DFT (r2SCAN) run on Ag8 F6 S1 in #148, +0.5% biaxial strain in the (10-10) plane (remark: without LO-TO splitting) finished: highest zone-center phonon = 354 cm-1